{"formula": "Ti4Co7Ge6", "sg": "Im-3m", "case": "V substituting for Ge, 1 in 12", "xc": "r²SCAN", "electronic density of states near the Fermi level (within about 0.4 eV) [states/eV per atom]": 0.624}
{"formula": "monoclinic WNbS3Se", "sg": "P21/m", "case": "2D slab, 1-layer-thick film", "xc": "MS1", "electronic density of states near the Fermi level (within about 0.2 eV) [states/eV per atom]": 0.400}